DFT results

ZrTiIr [Imma, #74] was studied in PBEsol+DMFT, where its largest lasting moment of a d shell in the paramagnet equals 0.107 μB, its largest instantaneous moment of a d shell equals 1.600 μB and its mass enhancement of the quasiparticles equals 1.081.
Within PBEsol+DMFT, Mg3Ta2NbN6 [C2/m] is found to have a largest lasting moment of a d shell in the paramagnet of 0.139 μB, a largest instantaneous moment of a d shell of 1.590 μB and a mass enhancement of the quasiparticles of 1.066.